DFT results

Within the free ion's multiplets, GaEuO$_3$ (Pnma, No. 62) is found to have a μ$_{eff}$ (free f ion, 300 K) of 3.1 μ_B.
V$_2$NaO$_5$ (Pmmn, No. 59) was studied in r2SCAN, where its ΔH$_f$ equals -2.57 eV/atom.
chalcopyrite magnesium silicon nitride was studied in r2SCANh, where its average volume per atom equals 10.5 Å3/atom.
Within r2SCAN, MgSn (P4/mmm) is found to have a ΔH$_f$ of -0.08 eV/atom.
Within PBE, Rb3W2Cl9 (R3m) is found to have a D$_{calc}$ of 3.84 g cm⁻³, a decomposition energy ΔE$_d$ (compound minus competing phases) of 18 meV per atom and a crystal binding energy relative to isolated atoms of 3.64 eV/atom.
In the lab, TlCl (Pm-3m) shows a formation enthalpy of -48.58 kcal/mol, or -1.053 eV/atom. Within r2SCAN, thallium chloride (Cmcm, No. 63) is found to have a ΔH$_f$ of -1.18 eV/atom.
Within r2SCAN, from the elastic constants, ZnBaAs$_2$ (Imm2, No. 44) is found to have a longitudinal elastic wave velocity of the polycrystalline aggregate of 3.96 km s⁻¹, a shear-wave speed in the polycrystal of 2.31 km s⁻¹ and an elastic Debye temperature of 258 K.
Mg3NiS4 (Pm-3m) (transition: Néel) was studied in r2SCAN+rVV10 fit to orders, mean field, where its mean-field Néel temperature T_N from energy mapping equals 981 K.